{"formula": "CoNi₃Cu₂(11-20)", "sg": "P3m1, No. 156", "case": "4.9 Å thick film", "xc": "HISS", "mean density of states in a window of roughly ±0.2 eV centred on E_F [states/eV per atom]": 0.237, "spin polarization near the Fermi level [%]": 28.24, "highest spin moment of any atom [Bohr magnetons]": 2.374}
{"formula": "CeGa₂(11-20)", "sg": "P6/mmm, No. 191", "case": "4.2 Å thick film", "xc": "r2SCAN", "mean density of states in a window of roughly ±0.2 eV centred on E_F [states/eV per atom]": 1.073, "spin polarization near the Fermi level [%]": -0.65, "highest spin moment of any atom [Bohr magnetons]": 1.093}
{"formula": "Zn₂In₃", "case": "(100)-cut slab, approx. thickness 11 Å, Mg instead of the outermost In", "xc": "PBEsol", "mean density of states in a window of roughly ±0.2 eV centred on E_F [states/eV per atom]": 0.439}
{"formula": "Mg₃YZn₃(0001)", "sg": "P6₃/m, No. 176", "case": "9.1 Å thick film", "xc": "LDA", "remark": "doubtful", "mean density of states in a window of roughly ±0.2 eV centred on E_F [states/eV per atom]": 0.700}
{"formula": "Ca₂NiC₂(010)", "sg": "P-3m1, No. 164", "case": "8.9 Å thick film", "xc": "PBEsol", "mean density of states in a window of roughly ±0.2 eV centred on E_F [states/eV per atom]": 0.518}
{"formula": "Y5N", "sg": "R-3m", "xc": "WC", "mean density of states in a window of roughly ±0.2 eV centred on E_F [states/eV per atom]": 1.019}
{"formula": "Sc₃BiTe₂(110)", "sg": "I4/mmm, No. 139", "case": "5.8 Å thick film", "xc": "LDA", "mean density of states in a window of roughly ±0.2 eV centred on E_F [states/eV per atom]": 0.803}
{"formula": "BaSrCuGe", "case": "(11-20)-cut slab, ~9 Å thick, indexed on the ordered crystal's axes, outermost Ba replaced by Ca", "xc": "SOGGA", "mean density of states in a window of roughly ±0.2 eV centred on E_F [states/eV per atom]": 0.697}